{"formula": "Lu1 O8 Sc1 Ta2", "sg": "P2", "case": "-3% axial strain along [001] at fixed cross-section", "xc": "MACE-MPA-0+D3(BJ) (machine-learned potential)", "strain energy per atom [meV atom⁻¹]": 9.750, "axial stress under uniaxial loading (tensile positive) [GPa]": -8.755}
{"formula": "D022-TiGa3", "sg": "I4/mmm", "case": "uniaxial [110] strain of -2%", "xc": "PET-OMat-S (machine-learned potential)", "strain energy per atom [meV atom⁻¹]": 4.120, "axial stress under uniaxial loading (tensile positive) [GPa]": -4.436}
{"formula": "Ti2Nb2VN5", "sg": "I4mm", "case": "-1% biaxial strain in the (100) plane", "xc": "BLYP", "remark": "doubtful", "strain energy per atom [meV atom⁻¹]": 2.772}
{"formula": "Ga2AlAs3", "sg": "Imm2", "case": "+1.5% biaxial strain in the (001) plane", "xc": "GFN1-xTB (tight binding)", "strain energy per atom [meV atom⁻¹]": 2.544, "mean in-plane stress (negative in compression) [GPa]": 1.118}
{"formula": "Fe2 Ni1", "sg": "C2/m", "case": "(001) biaxial strain, ε = -1%", "xc": "MACE-MPA-0 (machine-learned potential)", "strain energy per atom [meV atom⁻¹]": 1.174, "mean in-plane stress (negative in compression) [GPa]": -1.675}
{"formula": "C1 N1 Ti2", "sg": "R-3m", "case": "(0001) biaxial strain, ε = -1%", "xc": "GFN1-xTB (tight binding)", "strain energy per atom [meV atom⁻¹]": 2.512, "mean in-plane stress (negative in compression) [GPa]": -4.680}
{"formula": "Ge1 Mg1 N2", "sg": "R-3m", "case": "uniaxial [0001] strain of -1.6%", "xc": "PBE", "strain energy per atom [meV atom⁻¹]": 3.337, "axial stress under uniaxial loading (tensile positive) [GPa]": -6.658}
{"formula": "Nb1 O6 Zr2", "sg": "P-3m1", "case": "+3% biaxial strain in (0001), no Poisson relaxation", "xc": "PET-OMAD-S (machine-learned potential)", "strain energy per atom [meV atom⁻¹]": 30.25, "mean in-plane stress (negative in compression) [GPa]": 14.28}
{"formula": "Bi2 Hf1 Sb2 Sr1", "sg": "Aem2", "case": "(100) biaxial strain, ε = -1.5%", "xc": "PBEsol", "remark": "doubtful", "strain energy per atom [meV atom⁻¹]": 4.835}
{"formula": "Hf1 S1 Te1", "case": "ultrathin sheet, biaxial in-plane strain ε = +2.4%", "xc": "PBEsol", "strain energy per atom [meV atom⁻¹]": 9.617, "average in-plane stress σ2D (+ tensile, − compressive) [N/m]": 1.655, "average DOS within approximately ±0.2 eV of the Fermi level [states/eV per atom]": 0.140}
{"formula": "Nb1 O8 Ta1 V2", "sg": "C222", "case": "(001) biaxial strain, ε = -3%", "xc": "SevenNet-0 (machine-learned potential)", "strain energy per atom [meV atom⁻¹]": 10.65, "mean in-plane stress (negative in compression) [GPa]": -4.380}
{"formula": "As1 Bi1 In3 P1", "sg": "Pm", "case": "+1.6% biaxial strain in (001), no Poisson relaxation", "xc": "PBE", "strain energy per atom [meV atom⁻¹]": 4.882, "mean in-plane stress (negative in compression) [GPa]": 1.502}
{"formula": "zinc-blende InAs", "case": "+2% axial strain along [111] at fixed cross-section", "xc": "PET-MAD-S 1.6+D3(BJ) (machine-learned potential)", "strain energy per atom [meV atom⁻¹]": 3.479, "axial stress under uniaxial loading (tensile positive) [GPa]": 1.973}
{"formula": "Ge4 Se1 Sn4 Te7", "sg": "Cm", "case": "-2.25% biaxial strain in (100), no Poisson relaxation", "xc": "PBEsol", "strain energy per atom [meV atom⁻¹]": 9.860, "mean in-plane stress (negative in compression) [GPa]": -2.505}
{"formula": "CaCu5-type ThNi5", "case": "(0001) biaxial strain, ε = +0.75%", "xc": "MACE-MPA-0 (machine-learned potential)", "strain energy per atom [meV atom⁻¹]": 1.373, "mean in-plane stress (negative in compression) [GPa]": 2.063}
{"formula": "Bi1 Nb2 S4 Sb1", "sg": "P-3m1", "case": "+1% biaxial strain in (0001), no Poisson relaxation", "xc": "PET-OMat-S (machine-learned potential)", "strain energy per atom [meV atom⁻¹]": 2.882, "mean in-plane stress (negative in compression) [GPa]": 2.077}
{"formula": "Cu3 K1 Mn1 S4", "sg": "P-43m", "case": "(001) biaxial strain, ε = +1.5%", "xc": "MACE-MPA-0 (machine-learned potential)", "strain energy per atom [meV atom⁻¹]": 1.177, "mean in-plane stress (negative in compression) [GPa]": 0.600}
{"formula": "LiScS2", "sg": "R-3m", "case": "-2% biaxial strain in the (0001) plane", "xc": "PBE+D3(BJ)-ATM", "strain energy per atom [meV atom⁻¹]": 7.105, "mean in-plane stress (negative in compression) [GPa]": -3.417}
{"formula": "Mg1 Se3 Te3 Zn5", "sg": "P3m1", "case": "sheared by +2.25% between the [11-20] and [0001] axes", "xc": "vdW-DF-cx", "strain energy per atom [meV atom⁻¹]": 0.567, "σ_shear [GPa]": 0.311}
{"formula": "Cd2 Mg2 O7 Zn3", "sg": "R3m", "case": "+2.4% biaxial strain in (0001), no Poisson relaxation", "xc": "BLYP+D3", "strain energy per atom [meV atom⁻¹]": 10.93, "mean in-plane stress (negative in compression) [GPa]": 5.029}
{"formula": "Hf1 O9 Sr3 Ti2", "sg": "P4/mmm", "case": "(110) biaxial strain, ε = +0.8%", "xc": "PBEsol", "strain energy per atom [meV atom⁻¹]": 1.608, "mean in-plane stress (negative in compression) [GPa]": 2.797}
{"formula": "Ge1 O8 Si2 Sn1", "sg": "Pm", "case": "(001) biaxial strain, ε = +2%", "xc": "MACE-MPA-0 (machine-learned potential)", "strain energy per atom [meV atom⁻¹]": 8.922, "mean in-plane stress (negative in compression) [GPa]": 7.415}
{"formula": "H6 K1 La1 Zn1", "sg": "P3m1", "case": "sheared by +1.5% between the [0001] and [1-100] axes", "xc": "PET-MAD-S 1.6 (machine-learned potential)", "strain energy per atom [meV atom⁻¹]": 0.381, "σ_shear [GPa]": 0.741}
{"formula": "Ge1 Si1", "sg": "Cm", "case": "(010) biaxial strain, ε = -2%", "xc": "PET-MAD-S 1.6 (machine-learned potential)", "strain energy per atom [meV atom⁻¹]": 8.587, "mean in-plane stress (negative in compression) [GPa]": -3.371}